Simulation summary

r2SCAN gives cubic intermetallic Zr6RhBi (space group Pm-3, No. 200) an average Bader volume per Zr atom of 18.7 Å3, an average Bader volume per Rh atom of 28.7 Å3 and an average Bader volume per Bi atom of 30.3 Å3. r2SCAN+U gives SrV2(PO4)2·2H2O (space group C2/m) an average Bader volume per Sr atom of 17.2 Å3, an average Bader volume per V atom of 10.0 Å3, an average Bader volume per H atom of 1.5 Å3, an average Bader volume per P atom of 2.8 Å3 and an average Bader volume per O atom of 14.0 Å3. r2SCAN predicts that tetragonal Hf2Pt2Cu2InAl (space group P-4m2, No. 115) has an average Bader volume per Hf atom of 13.1 Å3, an average Bader volume per Pt atom of 24.9 Å3, an average Bader volume per Cu atom of 14.8 Å3, an average Bader volume per In atom of 17.1 Å3 and an average Bader volume per Al atom of 7.8 Å3. r2SCAN+rVV10 gives cubic Cs2SBr6 (space group Fm-3m, No. 225) an average Bader volume per Cs atom of 35.6 Å3, an average Bader volume per S atom of 14.1 Å3 and an average Bader volume per Br atom of 35.0 Å3. r2SCAN predicts that Nb2Pd9Cu (space group P4/mmm) has an average Bader volume per Nb atom of 12.6 Å3, an average Bader volume per Pd atom of 15.8 Å3 and an average Bader volume per Cu atom of 12.0 Å3. r2SCAN+U predicts that SrNiF4 (space group Cmcm) has an average Bader volume per Sr atom of 17.8 Å3, an average Bader volume per Ni atom of 8.5 Å3 and an average Bader volume per F atom of 14.0 Å3. r2SCAN+U gives tetragonal Sr2NiO3Cl (space group P4/nmm, No. 129) an average Bader volume per Sr atom of 16.2 Å3, an average Bader volume per Ni atom of 8.3 Å3, an average Bader volume per O atom of 13.2 Å3 and an average Bader volume per Cl atom of 27.5 Å3. r2SCAN gives tetragonal intermetallic MgTiCu4In2 (space group P4/mmm, No. 123) an average Bader volume per Mg atom of 5.8 Å3, an average Bader volume per Ti atom of 11.0 Å3, an average Bader volume per Cu atom of 16.6 Å3 and an average Bader volume per In atom of 19.5 Å3.